DFT results

Formula & System & Functional & Remark & Transition-state level on the energy profile, with the gas-phase reactant as zero [eV] \\
\hline
Ir(CH$_{2}$CHCH$_{2}$)(CO)$_{3}$* → Ir(CH$_{2}$CHCH)(CO)$_{3}$* + H* on Ir(211) already carrying 2.2 × 10¹⁴ CH$_{2}$CHCH$_{2}$/cm² & cell cross-section 1.82 nm^2 & optB88-vdW//rev-vdW-DF2 & the same calculation in rev-vdW-DF2 missed its lab check on clean surfaces' barriers & -2.75 \\